{"compound": "a-In-Zn-O (cation ratio In:Zn = 1:3)", "system": "Zn atom (bonded to 3 O; to 4 O without the defect; 3.04 Å from the defect) at interstitial H (charge -1; as a hydroxyl; nearest metals Zn at 2.4 Å, Zn at 2.9 Å, In at 2.9 Å, Zn at 2.9 Å and In at 3.0 Å)", "method": "DFT (r2SCAN)", "remark": "such values missed their lab check; a learned potential made the glass; it may ionize in a larger cell; metals trap two of the electrons, and in HSE06 such forms are almost never as stable as charge +1; includes a lasting rearrangement of the glass", "C_Q(⁶⁷Zn) [MHz]": 52.3, "asymmetry parameter η of the electric field gradient tensor": 0.24}
{"compound": "amorphous mixed oxide of indium, gallium and zinc in the atomic proportions 2:1:3", "system": "Zn atom (bonded to 4 O; 3.78 Å from the defect) at an O vacancy holding one H (charge +1; as H on metal; the missing O was bonded to 1 In and 2 Zn; nearest metals Zn at 1.8 Å, In at 2.0 Å, Zn at 2.6 Å, Zn at 3.4 Å and Zn at 3.4 Å)", "method": "DFT (r2SCAN)", "remark": "such values missed their lab check; a learned potential made the glass", "C_Q(⁶⁷Zn) [MHz]": 25.7, "asymmetry parameter η of the electric field gradient tensor": 0.66}
{"compound": "a-Ga-Zn-O (cation ratio Ga:Zn = 1:1)", "system": "Zn atom (bonded to 4 O; 2.58 Å from the defect) at interstitial H (charge -1; as a hydroxyl; nearest metals Ga at 2.3 Å, Zn at 2.4 Å, Zn at 2.6 Å, Zn at 2.7 Å and Zn at 2.9 Å)", "method": "DFT (r2SCAN)", "remark": "such values missed their lab check; a learned potential made the glass; metals trap two of the electrons", "C_Q(⁶⁷Zn) [MHz]": -17.5, "asymmetry parameter η of the electric field gradient tensor": 0.70}
{"compound": "amorphous Ga-Zn oxide (Ga:Zn = 2:1)", "system": "Zn atom (bonded to 4 O; to 5 O without the defect; 2.37 Å from the defect) at an O vacancy (charge +2; the missing O was bonded to 2 Ga and 2 Zn; nearest metals Ga at 2.2 Å, Zn at 2.4 Å, Ga at 2.4 Å, Zn at 2.7 Å and Zn at 2.8 Å)", "method": "DFT (r2SCAN)", "remark": "such values missed their lab check; a learned potential made the glass", "C_Q(⁶⁷Zn) [MHz]": -30.0, "asymmetry parameter η of the electric field gradient tensor": 0.32}
{"compound": "amorphous InGaZnO4 (cooled at 3 K/ps)", "system": "Zn atom (bonded to 4 O; 2.91 Å from the defect) (the lower in coupling of 2 such) at an O vacancy with one H 3.6 Å away (charge -1; as H on metal; the missing O was bonded to 2 In and 1 Zn; the metals nearest to the vacant site are Zn at 1.4 Å, Ga at 1.5 Å, In at 2.4 Å, Zn at 2.9 Å and Zn at 3.5 Å)", "method": "LAK on r²SCAN geometries", "remark": "such values missed their lab check; a learned potential made the glass; metals trap two of the electrons, and in HSE06 such forms are almost never as stable as charge +1", "C_Q(⁶⁷Zn) [MHz]": 28.0}
{"compound": "a-In-Zn-O (cation ratio In:Zn = 1:5)", "system": "Zn atom (bonded to 4 O; 3.51 Å from the defect) at an O vacancy (charge +2; the missing O was bonded to 1 In and 3 Zn; nearest metals Zn at 2.0 Å, Zn at 2.2 Å, Zn at 2.5 Å, In at 2.6 Å and In at 3.3 Å)", "method": "HSE06 on r²SCAN geometries", "remark": "such values missed their lab check; a learned potential made the glass", "C_Q(⁶⁷Zn) [MHz]": 36.2}
{"compound": "a-Ga-Zn-O (cation ratio Ga:Zn = 1:5)", "system": "Zn atom (neighbours O at 1.94, 1.94, 2.06, 2.14 and 2.35 Å; nearest metal Zn at 2.95 Å; 2.51 Å from the defect) at interstitial H (charge +1; as a hydroxyl; nearest metals Zn at 2.4 Å, Zn at 2.4 Å, Zn at 2.5 Å, Zn at 2.6 Å and Zn at 2.8 Å)", "method": "DFT (r2SCAN)", "remark": "such values missed their lab check; a learned potential made the glass; includes a lasting rearrangement of the glass", "C_Q(⁶⁷Zn) [MHz]": -25.1, "asymmetry parameter η of the electric field gradient tensor": 0.20}
{"compound": "amorphous mixed oxide of indium, gallium and zinc in the atomic proportions 1:3:6", "system": "Zn atom (bonded to 4 O; 3.78 Å from the defect) at an O vacancy (charge 0; the missing O was bonded to 2 Ga and 2 Zn; nearest metals Ga at 1.5 Å, Zn at 1.6 Å, Zn at 2.3 Å, Ga at 2.7 Å and Ga at 3.5 Å)", "method": "HSE06 on r²SCAN geometries", "remark": "such values missed their lab check; a learned potential made the glass", "C_Q(⁶⁷Zn) [MHz]": -14.6}
{"compound": "a-In-Zn-O (cation ratio In:Zn = 1:2)", "system": "Zn atom (bonded to 4 O at 1.96 to 2.04 Å) (the higher in coupling of 2 such), undefected host, quenched structure no. 4", "method": "LAK on r²SCAN geometries", "remark": "such values missed their lab check; a learned potential made the glass", "C_Q(⁶⁷Zn) [MHz]": 18.3}
{"compound": "amorphous mixed oxide of indium, gallium and zinc in the atomic proportions 2:1:2", "system": "Zn atom (bonded to 4 O at 1.91 to 2.04 Å), undefected host, quenched structure no. 5", "method": "r²SCAN with semicore states", "remark": "such values missed their lab check; a learned potential made the glass", "C_Q(⁶⁷Zn) [MHz]": 16.7}
{"compound": "amorphous mixed oxide of indium, gallium and zinc in the atomic proportions 3:1:2", "system": "Zn atom (bonded to 4 O; 2.83 Å from the defect) at interstitial H (charge +1; as a hydroxyl; nearest metals Zn at 2.4 Å, Zn at 2.5 Å, Zn at 2.7 Å, Zn at 2.8 Å and Ga at 3.1 Å)", "method": "LAK on r²SCAN geometries", "remark": "such values missed their lab check; a learned potential made the glass", "C_Q(⁶⁷Zn) [MHz]": -14.4}
{"compound": "amorphous In-Ga-Zn oxide (In:Ga:Zn = 2:1:1)", "system": "Zn atom (bonded to 4 O; 2.68 Å from the defect) at interstitial H (charge -1; as H on metal; nearest metals In at 1.8 Å, In at 1.9 Å, Zn at 2.7 Å, Zn at 3.0 Å and In at 3.2 Å)", "method": "HSE06 on r²SCAN geometries", "remark": "such values missed their lab check; a learned potential made the glass; usually not the lowest form at this charge", "C_Q(⁶⁷Zn) [MHz]": -31.1}
{"compound": "amorphous In-Ga-Zn oxide (In:Ga:Zn = 3:1:1)", "system": "Zn atom (bonded to 4 O at 1.93 to 2.01 Å), defect-free, quenched sample 7", "method": "r²SCAN with semicore states", "remark": "such values missed their lab check; a learned potential made the glass", "C_Q(⁶⁷Zn) [MHz]": 14.4}
{"compound": "amorphous mixed oxide of indium, gallium and zinc in the atomic proportions 3:2:1", "system": "Zn atom (bonded to 4 O; to 5 O without the defect; 2.32 Å from the defect) at an O vacancy (charge 0; the missing O was bonded to 1 Ga and 3 Zn; nearest metals Zn at 1.6 Å, Ga at 1.7 Å, Zn at 2.3 Å, Zn at 2.5 Å and In at 3.2 Å)", "method": "LAK on r²SCAN geometries", "remark": "such values missed their lab check; a learned potential made the glass", "C_Q(⁶⁷Zn) [MHz]": 32.4}
{"compound": "a-Ga-Zn-O (cation ratio Ga:Zn = 1:2)", "system": "Zn atom (bonded to 4 O; 3.63 Å from the defect) at an O vacancy holding two H (charge +2; as one H on metal and a hydroxyl; the missing O was bonded to 2 Ga and 1 Zn; nearest metals Ga at 1.9 Å, Ga at 1.9 Å, Ga at 2.9 Å, Zn at 3.0 Å and Zn at 3.3 Å)", "method": "DFT (r2SCAN)", "remark": "such values missed their lab check; a learned potential made the glass", "C_Q(⁶⁷Zn) [MHz]": 31.2, "asymmetry parameter η of the electric field gradient tensor": 0.74}
{"compound": "amorphous In-Ga-Zn oxide (In:Ga:Zn = 4:1:1)", "system": "Zn atom (bonded to 4 O at 1.86 to 2.04 Å), defect-free, quenched sample 6", "method": "LAK on r²SCAN geometries", "remark": "such values missed their lab check; a learned potential made the glass", "C_Q(⁶⁷Zn) [MHz]": -26.3}